| Formula | Space group | System | Theory | Remark | Result |
|---|---|---|---|---|---|
| CaAgSb | Pnma | (010) surface, 9.1 Å film | HSE12 | doubtful: it includes the strain energy of another functional's geometry | γ_surf 0.76 J/m2 |
| (100)-oriented tetragonal intermetallic Ag2Cu3 surface | P4/mmm | d_slab = 6.9 Å | PBEsol | - | γ_surf 1.50 J/m2 |
| (0001)-oriented rhombohedral intermetallic Au3Sn3Bi surface | R-3 | d_slab = 12.1 Å | r²SCAN+SOC | - | γ_surf 0.46 J/m2 |
| monoclinic FrRbK2Br2Cl2 | P2/m | - | r2SCAN | doubtful | m_h* (harmonic average over directions) 1.684 m_e |
| Ti3WCo2 | P4/mmm | neutral Ti vacancy (14-fold site), 24-atom cell | r2SCAN | - | average outward breathing displacement of the defect's nearest neighbours -0.015 Å; maximum atomic displacement in the host lattice 0.217 Å |
| tetragonal Ru7Ge2Si5 | P4/mmm | aluminum dopant on a silicon site (site 2 of 3), x_Al = 20% | PBEsol | - | density of electronic states g(E) within roughly 0.4 eV on either side of the Fermi level 0.225 states/eV per atom |
| monoclinic PtNb2S4Se2 | C2/m | neutral niobium vacancy, supercell size: 27 atoms | HSE06 | - | density of electronic states g(E) within roughly 0.4 eV on either side of the Fermi level 0.146 states/eV per atom |
| tetragonal SrHI | P4/nmm | 2D form, 1 monolayer | HSE06+D3 | - | conduction band minimum below the vacuum level 2.21 eV |
| tetragonal Ag2InBSe4 | I-4 | - | HSE06 | - | calculated widest DOS gap near the Fermi level E_F 1.520 eV; calculated E_LUMO − E_HOMO 1.520 eV |
| SrMgPd4Sn2 | R-3m | - | MACE-MPA-0 (machine-learned potential) | - | volume 20.6 Å3/atom |
| trigonal rubidium magnesium chromium fluoride (RbMgCrF6) | P312 | - | SevenNet-0 (machine-learned potential) | without LO-TO splitting | top zone-centre optical mode 497 1/cm |
| In3AlAs2Sb2 | Pmm2 | Sn substituting for As (next to 4 In), 1 in 8 | r2SCAN | - | lattice constant a 4.416 Å; cell parameter along the b axis 4.403 Å; cell length c 12.59 Å; mean distance between the dopant and its 4 nearest neighbours 2.772 Å; atomic volume change ΔΩ/Ω_0 1.370 % |
| orthorhombic intermetallic Cu2InSn | Pmmn | - | SOGGA | - | density of electronic states g(E) within roughly 0.2 eV on either side of the Fermi level 0.345 states/eV per atom |
| rhombohedral scandium thallium indium chloride (ScTlIn2Cl6) | R3 | - | HSE06 | - | calculated widest DOS gap near the Fermi level E_F 4.117 eV; calculated E_LUMO − E_HOMO 4.117 eV |
| TiV4Pt5 | P4/mmm | - | r2SCAN | - | volume 14.2 Å3/atom |
| hexagonal GdInO3 | - | zinc dopant on an indium site, substitution level 1/6 | HSE06 | - | calculated widest DOS gap near the Fermi level E_F 2.615 eV; calculated E_LUMO − E_HOMO 0.771 eV; total spin magnetic moment of the cell 41 μB; max. atomic spin moment m_s 6.844 μB |
| InAsF6 | R-3 | (11-20) surface, 11.4 Å film | HSE06 | - | calculated minimum direct band gap 5.416 eV |
| SnGe3STe3 | Pm | Se substituting for Te (next to 6 Ge), 1 in 12 | r2SCAN | - | lattice constant a 4.487 Å; cell parameter along the b axis 8.256 Å; cell length c 6.044 Å; mean distance between the dopant and its 6 nearest neighbours 3.073 Å; atomic volume change ΔΩ/Ω_0 -0.686 % |
| orthorhombic V5B2Ge | Fmmm | gallium dopant on a germanium site, substitution level 1/4 | r2SCAN | - | energy of substitution 0.96 eV |
| trigonal TaNbSi3C5 | P3m1 | neutral interstitial lithium, supercell size: 40 atoms | r2SCAN | - | maximum atomic displacement in the host lattice 0.135 Å |
| TiPdP | - | (001) film, about 11 Å thick (on the ordered crystal's own axes) | WC | - | electron work function 3.66 eV |
| trigonal iron silicide (Fe2Si3) | P-3m1 | - | HISS | - | density of electronic states g(E) within roughly 0.4 eV on either side of the Fermi level 0.412 states/eV per atom |
| Sc2ZrN2 | R-3m | Hf substituting for Sc, 1 in 14 | r2SCAN | - | lattice constant a 3.238 Å; cell length c 23.84 Å; mean distance between the dopant and its 3 nearest neighbours 2.190 Å; atomic volume change ΔΩ/Ω_0 -0.242 % |
| monoclinic yttrium scandium aluminum nitride (Y3Sc2Al2N7) | C2/m | sulfur dopant on a nitrogen site (next to 3 Al and 3 Y), substitution level 1/21 | PBEsol | doubtful | energy of substitution 0.18 eV |
| tetragonal intermetallic Y5AgCu2 | I4/mcm | neutral copper vacancy, 32-atom supercell, elemental reference states | r²SCAN+SOC | doubtful: it includes the strain energy of another functional's geometry | defect formation energy 1.09 eV |
| Ga2SiTe | I-42d | As substituting for Si, 1 in 8 | PBEsol | - | energy of substitution -0.06 eV |
| tetragonal rubidium calcium magnesium antimonide (Rb2CaMgSb2) | P-4m2 | neutral rubidium vacancy, supercell size: 24 atoms | WC | doubtful | total spin magnetic moment of the cell 0.418 μB; max. atomic spin moment m_s 0.031 μB |
| TiW2 | Fd-3m | neutral Ti-on-W antisite, 24-atom cell, Ti-rich | PBEsol | - | defect formation energy 0.01 eV |
| intermetallic V4Mo | - | thin (0001)-oriented layer, around 9 Å thick, {111} surface in the parent cubic setting | HSE06 | - | density of electronic states g(E) within roughly 0.2 eV on either side of the Fermi level 0.799 states/eV per atom |
| tetragonal magnesium lanthanum copper silicide (MgLa2Cu4Si3) | P-4m2 | - | r2SCAN | - | lattice constant a 4.190 Å; cell length c 10.13 Å |
| cubic ordered Mg0.75Cd0.25S | P-43m | gallium dopant on a cadmium site, substitution level 1/8 | HSE06 | doubtful | total spin magnetic moment of the cell 1 μB |
| tetragonal chromium silver zinc sulfide (Cr4AgZnS8) | I-4m2 | neutral silver antisite on the chromium site, 28-atom supercell, elemental reference states | MACE-MPA-0 (machine-learned potential) | - | defect formation energy 2.85 eV |